First-principles data

| compound | space group | theory | bulk modulus B0 [GPa] |
|---|---|---|---|
| ZrRhGa | P-62m | SevenNet-l3i5 (machine-learned potential) | 144 |
| Ni2Pd2Sn3 | Amm2, No. 38 | PBEsol | 112 |